First-principles data

[PBEsol ΔSCF on r²SCAN geometries] rock-salt MgO, boron–sodium defect pair (B_{Mg}–Na_{Mg}), charge 0, atom: B with 3 O at 1.40 to 1.43 Å, 2 Mg at 2.43 to 2.44 Å and 1 Na at 2.44 Å, part of the defect (remark: such values missed their lab check, which had only other elements): B 1s core-level binding energy shift relative to substitutional B on the Mg site in charge state +1 = -0.62 eV
[r²SCAN ΔSCF] h-BN, carbon–silicon defect pair (C_{N}–Si_{B}), at the measured lattice, charge 0, atom: B with 2 N at 1.44 to 1.47 Å and 1 C at 1.47 Å, 1.5 Å from the defect (remark: such values missed their lab check, which had only other elements): ΔE_B(B 1s) relative to the perfect crystal = -1.20 eV, initial-state component of the boron 1s XPS chemical shift, referenced to the defect-free host = -0.95 eV, final-state term of the B 1s CLS (referenced to the defect-free bulk) = -0.25 eV
[HSE06 ΔSCF on r²SCAN geometries] HfSiO4 in I41/amd, No. 141, boron–yttrium defect pair (B_{Si}–Y_{Hf}), charge 0, atom: B with 4 O at 1.38 to 1.54 Å, part of the defect (remark: such values missed their lab check, which had only other elements): B 1s core-level binding energy shift relative to substitutional B on the Si site in charge state -1 = 1.16 eV
[r²SCAN ΔSCF on r²SCAN+rVV10 geometries] bare Ta(110), B atom (in BCl; bonded to Cl, and to 4 Ta of the surface) of reacted BCl3 (split into BCl (on Ta) and 2 × Cl (on Ta)), coverage 0.81 per nm² (remark: not checked against measurements; other products may be lower): E_B(B 1s) + Φ(adsorbate-free surface) − E_B(B 1s of B bonded to 3 Cl in gas-phase BCl3) = -7.09 eV, initial-state B 1s binding energy shift (vs. B bound to 3 Cl in gaseous BCl3, work function of the adsorbate-free surface added) = -2.99 eV, final-state (FS) term of the B 1s CLS (ref. B bound to 3 Cl in BCl3 gas, adsorbate-free surface WF added) = -4.10 eV
[HSE06 ΔSCF on r²SCAN+rVV10 geometries] clean β-Si3N4(10-10) slab, B atom (in BCl2; bonded to 2 Cl, and to N of the surface) of reacted BCl3 (split into BCl2 (on N) and Cl (on Si)), coverage 0.76 per nm² (remark: not checked against measurements; other products may be lower; less sure, as electrons probably drifted into a level that the hole pulls down): ΔE_B(B 1s) relative to B bound to 3 Cl in BCl3(g) = -2.16 eV
[HSE06 ΔSCF on r²SCAN geometries] wurtzite BeO in P63mc, No. 186, boron–fluorine defect pair (B_{Be}–F_{O}), charge 0, atom: B with 3 O at 1.45 to 1.62 Å and 2 Be at 1.88 to 1.97 Å, part of the defect (remark: such values missed their lab check, which had only other elements): B 1s core-level binding energy shift relative to substitutional B on the Be site in charge state +1 = -4.24 eV
[PBEsol ΔSCF on r²SCAN geometries] wurtzite AlN in P63mc, B on Al's site next to Ga on Al's site, charge 0, atom: B with 4 N at 1.66 to 1.69 Å, part of the defect (remark: such values missed their lab check, which had only other elements): B 1s core-level binding energy shift relative to substitutional B on the Al site in charge state 0 = -0.02 eV
[PBEsol ΔSCF on r²SCAN geometries] zinc-blende GaAs, boron–tin defect pair (B_{Ga}–Sn_{Ga}), charge +1, atom: B with 4 As at 2.16 to 2.17 Å, part of the defect (remark: such values missed their lab check, which had only other elements; one k-point can split like atoms by about 0.3 eV): B 1s core-level binding energy shift relative to substitutional B on the Ga site in charge state 0 = 0.24 eV